First-principles data

triclinic C$_{12}$H$_{12}$Br$_2$N$_2$Zn (P$\bar{1}$, triclinic)
functional: r2SCAN+rVV10
m$_e$*: 6.70 m_e

tetragonal cesium thallium cadmium bromide (Cs$_2$TlCd$_2$Br$_7$) (I4/mmm, tetragonal)
functional: r2SCAN+rVV10
m$_e$*: 0.40 m_e

orthorhombic K2AgMnBr5 (Cmc21, No. 36)
functional: r2SCAN+U+rVV10
m$_e$*: 0.42 m_e

monoclinic thallium manganese plutonium chloride (Tl$_2$MnPuCl$_8$) (P2/m, monoclinic)
functional: r2SCAN+U+rVV10
m$_e$*: 43.00 m_e

monoclinic C$_2$H$_3$CuN$_4$ (P2$_1$/c, monoclinic)
functional: r2SCAN+rVV10
m$_e$*: 1.50 m_e

tetragonal intermetallic MgTiNi$_2$Bi$_2$ (I$\bar{4}$2d, tetragonal)
functional: r2SCAN
m$_e$*: 1.10 m_e

monoclinic calcium lead sulfide (Ca$_4$PbS$_5$) (C2/m, monoclinic)
functional: r2SCAN
m$_e$*: 0.53 m_e

orthorhombic TlHgAsS$_3$ (Cmce, orthorhombic)
functional: r2SCAN+rVV10
m$_e$*: 0.49 m_e

Mg2Pb (Fm-3m)
functional: r2SCAN
m$_e$*: 0.25 m_e
measured: electron mass 0.04 m_e

PtCr2O8 (C2/m)
functional: r2SCAN+rVV10
m$_e$*: 1.20 m_e

orthorhombic FrH$_2$AsO$_4$ (Fdd2, orthorhombic)
functional: r2SCAN
m$_e$*: 0.45 m_e

cubic thallium zinc vanadium fluoride (Tl$_2$ZnVF$_6$) (Fm$\bar{3}$m, cubic)
functional: r2SCAN+U
m$_e$*: 0.46 m_e

triclinic MgGe$_4$V$_2$O$_{12}$ (P1, triclinic)
functional: r2SCAN+U
m$_e$*: 14.00 m_e

C2H12MoN6O4 (P21/m)
functional: r2SCAN+rVV10
m$_e$*: 16.00 m_e

Ag3Bi3TiSe8 (R-3m)
functional: r2SCAN+rVV10
m$_e$*: 1.70 m_e

monoclinic rubidium terbium erbium sulfide (Rb$_3$TbEr$_2$S$_6$) (C2/m, monoclinic)
functional: r2SCAN+rVV10
m$_e$*: 0.53 m_e

cubic strontium hexafluorozirconate (SrZrF$_6$) (Fm$\bar{3}$m, cubic)
functional: r2SCAN
m$_e$*: 5.10 m_e

C15H8O7S (P-1)
functional: r2SCAN+rVV10
m$_e$*: 2.50 m_e

LiPbMnO4 (Imma)
functional: r2SCAN+U
m$_e$*: 0.42 m_e

C10H10F6N2PPd (P-1)
functional: r2SCAN+rVV10
m$_e$*: 18.00 m_e

trigonal mercury phosphide (HgP$_2$) (P$\bar{3}$m1, trigonal)
functional: r2SCAN+rVV10
m$_e$*: 0.12 m_e

orthorhombic calcium selenite (CaSeO$_3$) (Pnma, orthorhombic)
functional: r2SCAN
m$_e$*: 1.90 m_e

YbFeOSe (P63mc)
functional: r2SCAN
m$_e$*: 3.30 m_e

triclinic C$_{15}$H$_{11}$NO$_3$S (P$\bar{1}$, triclinic)
functional: r2SCAN+rVV10
m$_e$*: 3.90 m_e